r2SCAN+rVV10 with HSE06 band edges run on galena (PbS) in Fm-3m, interstitial Pb (remark: further charges may be stable) finished: E(2+/0) - E_VBM = 0.74 eV, E_CBM - E(2+/0) = 0.06 eV
DD-RSH-CAM run on SrY2O4 in Cmcm, Zr on Y's site (remark: further charges may be stable) finished: E(1+/0) - E_VBM = 5.61 eV, E_CBM - E(1+/0) = 0.55 eV
r2SCAN with HSE06 band edges run on polar orthorhombic HfO2 in Pca21, No. 29, magnesium at an interstitial site (Mg_i) (remark: further charges may be stable) finished: E(2+/1+) - E_VBM = 4.84 eV, E_CBM - E(2+/1+) = 1.24 eV
HSE run on rubidium palladium selenide Rb2Pd3Se4 in Fddd, No. 70, substitutional arsenic impurity at the selenium site (As_Se) finished: E(1+/0) - E_VBM = 0.08 eV, E_CBM - E(1+/0) = 1.55 eV, E(0/1-) - E_VBM = 0.73 eV, E_CBM - E(0/1-) = 0.89 eV